First-principles data

r2SCAN predicts that the 193Ir Mössbauer spectrum of LaIrAs (I4_1md) has an isomer shift (IS) at the Ir site relative to Ir metal of 0.31 mm/s.
r2SCAN predicts that Mg3RhAu2In3 (P-62m) has an ε2 at 3 eV excluding the intraband (Drude) term of 16 and an ε2 at 5 eV excluding the intraband (Drude) term of 4.7.
r2SCAN gives LaAg2In (Fm-3m) a lightness in the CIE L*a*b* color space of 80, a CIELAB a* of 2, a color parameter b* of 22 and a CIELAB chroma of 22.
r2SCAN predicts that Ti4Pd3Zn2 (P-3m1) has a Ti 3d partial density of states at the Fermi level per eV per Ti atom of 0.75, a Pd 4d partial density of states at the Fermi level per eV per Pd atom of 0.15 and a Zn 3d partial density of states at the Fermi level per eV per Zn atom of 0.011.
r²SCAN+U predicts that MgMnP2O7 (P2_1/c) has a dNN(P–O) of 1.50 Å, a dNN(Mg–O) of 1.96 Å and a dNN(Mn–O) of 2.11 Å.
r2SCAN predicts that Sc6Rh5Pt (Cmmm) has a stiffness coefficient c44 of 58.3 GPa, a stiffness coefficient c55 of 57.9 GPa and a stiffness coefficient c66 of 31.1 GPa.
r²SCAN shifted to the HSE06 gap + spin-orbit coupling gives BaBiSe3 (C2/m) a refractive index along the b axis at 589 nm of 2.11, a refractive index (589 nm, nearly ⊥ bc plane) of 3.71 and a 589 nm refractive index for polarization 6° off the c-axis of 4.01.
r2SCAN predicts that YFeCoGe2 (I-4m2) has a number of 4d electrons per yttrium atom in filled states of 2.2, an Y 4d-band center vs. EF (occupied states) of -2.88 eV, a number of 3d electrons per iron atom in filled states of 6.7, a Fe 3d-band center vs. EF (occupied states) of -3.12 eV, a number of 3d electrons per cobalt atom in filled states of 7.9 and a Co 3d-band center vs. EF (occupied states) of -2.24 eV.
r2SCAN predicts that Pd5Sb2 (C2/m) has an average QTAIM charge of Pd of -0.23 e and an average QTAIM charge of Sb of 0.56 e.
r2SCAN gives Pr2Mn3Sb4S12 (P-1) an incompressibility of 41 GPa.
r²SCAN+rVV10 predicts that TlLaCl4 (Pnma) has an EFG tensor eigenvalue Vzz for Tl of -4.14 ×10²¹ V/m², a ηQ(Tl) of 0.59, an EFG tensor eigenvalue Vzz for La of -3.42 ×10²¹ V/m², a ηQ(La) of 0.49, a magnitude of the La quadrupole coupling constant of 17.1 MHz and a highest La NQR frequency of 3.56 MHz.
r²SCAN+rVV10 gives ordered LaSb0.2P0.8 (C2/m) a theoretical electronic band gap Eg with SOC included of 0.00 eV.
HSE06 predicts that K3CeAc2Se6 (C2/m) has a theoretical minimum vertical gap between the valence and conduction bands of 3.33 eV.
r2SCAN predicts that Sr2Ca6Rh (Fm-3m) has a modulus of rigidity of 8.9 GPa, a Young's modulus E of 22.7 GPa, a Poisson ratio of 0.28, a ρ of 2.32 g/cm³, a hydrostatic bulk modulus of 16.9 GPa and an elastic anisotropy index Aᵁ of 1.2.
r2SCAN gives Hf3CoRu2 (P4/mmm) an interband ε2 averaged over 800–2500 nm of 18.
r²SCAN+rVV10 predicts that PdAu2Sb6 (P-31m) has an ε1 at 633 nm of -13 and a dielectric loss factor ε″ at 633 nm wavelength of 31.